When a neutral Pd vacancy (site 1 of 4) in Pd9Al2Bi (space group P4/mmm) (48-atom cell) is calculated with r2SCAN+D3(BJ)-ATM+SOC, the DOS near EF (about ±0.4 eV) is 0.558 states/eV per atom.
When IrRh2CoO8 (space group Cmmm) is calculated with DFT-PBEsol, the DOS near EF (about ±0.4 eV) is 0.574 states/eV per atom.
We ran DFT-PBEsol on a substitutional Te impurity at the Sb site (site 1 of 2) in CsRbCd2Sb2 (space group P4mm, #99) (on 1 of 8 sublattice sites) and found that its DOS near EF (about ±0.4 eV) is 0.105 states/eV per atom.
We ran DFT-PBEsol on LaB4C4 (space group P-6m2, #187) and found that its DOS near EF (about ±0.4 eV) is 0.335 states/eV per atom and its highest Γ-point phonon frequency of the simulation cell is 1129 cm-1.
When a neutral Rh vacancy (4-fold site) in Y2Rh3GaGe4 (space group P-4m2, #115) (30-atom supercell) is calculated with DFT-r2SCAN, the DOS near EF (about ±0.4 eV) is 0.421 states/eV per atom.
We ran DFT (LDA) on a substitutional Sn impurity at the Sb site in InGa3N2Sb2 (space group C2, #5) (Sn doping level: 25%) and found that its DOS near EF (about ±0.4 eV) is 0.239 states/eV per atom.
When Na substituting for Zr (8-fold site) in ZrNiCuAl (space group P-6m2) (1 in 8) is calculated with DFT-r2SCAN, the DOS near EF (about ±0.4 eV) is 0.519 states/eV per atom.
When a neutral Ga antisite on the As site (next to 4 Al and 2 Ga) in GaAl6P3As4 (space group P-1, #2) (28-atom supercell) is calculated with DFT-PBEsol, the DOS near EF (about ±0.4 eV) is 0.308 states/eV per atom.
When a neutral Ti antisite on the Pd site in TiPtPd (space group Pnma, #62) (24-atom supercell) is calculated with DFT-r2SCAN, the DOS near EF (about ±0.4 eV) is 0.682 states/eV per atom.
We ran DFT (LDA) on a neutral Ca vacancy (13-fold site) in Ca6ZnAl (space group C2/m, #12) (32-atom supercell) and found that its DOS near EF (about ±0.4 eV) is 0.945 states/eV per atom.
When a neutral Al antisite on the Ag site in BaAgAlGe2 (space group I-4m2, #119) (25-atom supercell) is calculated with DFT-HSE06, the DOS near EF (about ±0.4 eV) is 0.306 states/eV per atom.
We ran vdW-DF3-opt1 on TaNiTe2 (space group Pmna, #53) and found that its DOS near EF (about ±0.4 eV) is 0.470 states/eV per atom.
We ran DFT-HSE06 on a neutral Sc vacancy in Sc6O (space group P-31m) (28-atom cell) and found that its DOS near EF (about ±0.4 eV) is 1.028 states/eV per atom.
We ran HSEsol on a substitutional Sb impurity at the Ge site in LaYGeSe (space group R3m, #160) (on 1 of 7 sublattice sites) (remark: doubtful: the average over energy may be far from the value at the Fermi level itself, and can even change the other way) and found that its DOS near EF (about ±0.4 eV) is 0.138 states/eV per atom.
We ran BEEF-vdW on a neutral Nb vacancy (next to 6 N) in TaNb3C2N2 (space group P-6m2, #187) (32-atom supercell) and found that its DOS near EF (about ±0.4 eV) is 0.395 states/eV per atom.
When a substitutional Ag impurity at the Ti site in ZrGa2-type TiAl2 (Ag doping level: 5.56%) is calculated with mBEEF, the DOS near EF (about ±0.4 eV) is 0.443 states/eV per atom.
When S substituting for Se (site 1 of 4) in TaSe2 (space group P-6m2) (1 in 24) is calculated with optB88-vdW, the DOS near EF (about ±0.4 eV) is 0.672 states/eV per atom.
We ran HSE12 on a substitutional Cd impurity at the Mg site in Mg2Sc2Ir4B (space group I4/mmm, #139) (on 1 of 8 sublattice sites) and found that its DOS near EF (about ±0.4 eV) is 0.165 states/eV per atom.
We ran AM05 on CoGa5 (space group I4/mcm) and found that its DOS near EF (about ±0.4 eV) is 0.360 states/eV per atom.
We ran DFT-PBEsol on Pd substituting for Co (site 3 of 3) in Co4Ni3Ag (space group P-4m2) (1 in 16) and found that its DOS near EF (about ±0.4 eV) is 1.115 states/eV per atom, its spin polarization near EF is -63.33 %, its total spin magnetic moment of the cell is 32.28 μB and its maximum spin magnetic moment on a single atom is 1.752 μB.
When a substitutional Ta impurity at the Y site in YPt2Cu (space group I4/mmm, #139) (on 1 of 8 sublattice sites) is calculated with DFT-PBEsol, the DOS near EF (about ±0.4 eV) is 0.353 states/eV per atom.
We ran r2SCAN-L on a neutral Cr vacancy in Ti2CrRh (space group P4/mmm, #123) (32-atom supercell) and found that its DOS near EF (about ±0.4 eV) is 0.936 states/eV per atom.
When a neutral Rh vacancy (site 1 of 4) in SrLa3Rh8 (space group R3m, #160) (36-atom supercell) is calculated with r2SCAN+SOC, the DOS near EF (about ±0.4 eV) is 0.705 states/eV per atom.
When Au substituting for Cu (site 2 of 2) in YbCu2 (space group P63/mmc) (12.5% Au) is calculated with DFT-r2SCAN (remark: doubtful: the average over energy may be far from the value at the Fermi level itself, and can even change the other way), the DOS near EF (about ±0.4 eV) is 2.880 states/eV per atom.
We ran HSEsol on Ba8Sb5Te (space group I-4, #82) and found that its DOS near EF (about ±0.4 eV) is 0.650 states/eV per atom.
When a neutral Al antisite on the Ru site (next to 9 Al, 4 Cu and 1 Ru) in Ru3CuAl6 (space group Amm2, #38) (30-atom supercell) is calculated with HSEsol, the DOS near EF (about ±0.4 eV) is 0.198 states/eV per atom.
We ran r2SCAN+SOC on Zr2MoSi6 (space group C222, #21) and found that its DOS near EF (about ±0.4 eV) is 0.264 states/eV per atom.
When a substitutional Hg impurity at the Ga site (site 2 of 3) in Ca2Zn3Ga4Si (space group C222, #21) (on 1 of 12 sublattice sites) is calculated with OFR2, the DOS near EF (about ±0.4 eV) is 0.265 states/eV per atom.
When Co5Ni (space group Pm) is calculated with DFT-r2SCAN, the DOS near EF (about ±0.4 eV) is 0.803 states/eV per atom, the spin polarization near EF is -69.03 % and the maximum spin magnetic moment on a single atom is 1.875 μB.
We ran DFT-PBEsol on a substitutional Sn impurity at the Al site in MoSi2-type Au2Al (on 1 of 16 sublattice sites) and found that its DOS near EF (about ±0.4 eV) is 0.243 states/eV per atom.
When Co2Ru4Ge2Si (space group Amm2, #38) is calculated with DFT-HSE06 (remark: doubtful: the cell isn't fully relaxed), the DOS near EF (about ±0.4 eV) is 0.404 states/eV per atom, the spin polarization near EF is -10.20 %, the maximum spin magnetic moment on a single atom is 2.218 μB and the energy of mixing ΔE_mix (reference states: Ru6Ge2Si and Co6Ge2Si, both in space group P-62m) is -205.2 meV/atom.
We ran DFT-PBEsol on a neutral S self-interstitial in Zr2S3 (space group P-31c, #163) (40-atom supercell) and found that its DOS near EF (about ±0.4 eV) is 0.410 states/eV per atom.